{"compound": "HfN", "space_group": "Fm-3m", "system": "F trapped at a vacancy of N, F next to 6 Hf", "method": "DFT-r2SCAN", "net Bader charge of fluorine [e]": -0.94, "V_Bader(F) [Å3]": 10.4}
{"compound": "Ru(0001)-(1×1)-H with H in all fcc hollows", "system": "F atom (in C4HF6; bonded to C; F-C 1.31 Å; one of 2 alike) of reacted hexafluorobutadiene (turned into C4HF6 (with H from the slab, on Ru)), coverage 0.99 per nm²", "method": "r2SCAN on r2SCAN+rVV10 geometries", "remark": "other products may be lower", "atoms-in-molecules (AIM) charge on F in the ground state [e]": -0.65, "net Bader charge of the core-ionized fluorine atom, core-hole charge included [e]": 0.05, "number of electrons gained by the adsorbate on core-hole formation from Bader analysis, which overestimates the charge transfer": 0.47, "spread of initial-state F 1s binding-energy shifts over like sites (maximum minus minimum) [eV]": 0.07}
{"compound": "β-Si3N4(0001) (6.0 NH2/nm², 6.0 NH/nm²)", "system": "F atom (bonded to Hf; one of 2 alike) of intact adsorbed HfF4, coverage 0.67 per nm²", "method": "r2SCAN on r2SCAN+rVV10 geometries", "atoms-in-molecules (AIM) charge on F in the ground state [e]": -0.68, "net Bader charge of the core-ionized fluorine atom, core-hole charge included [e]": 0.07, "number of electrons gained by the adsorbate on core-hole formation from Bader analysis, which overestimates the charge transfer": 0.15}
{"compound": "clean (110) surface of NiAl", "system": "F atom (bonded to Si; one of 2 alike) of intact adsorbed SiF2, coverage 1.08 per nm²", "method": "r2SCAN on r2SCAN+rVV10 geometries", "atoms-in-molecules (AIM) charge on F in the ground state [e]": -0.86, "net Bader charge of the core-ionized fluorine atom, core-hole charge included [e]": -0.08, "number of electrons gained by the adsorbate on core-hole formation from Bader analysis, which overestimates the charge transfer": 0.83}